First-principles data

Within PET-MAD, YB2C2 (No. 127) (temperature: 2400) is found to have a difference between the largest and the smallest expansion along the cell's axes, from 300 K to 2400 K, in dynamics under a universal potential of 10.0 10⁻⁶/K.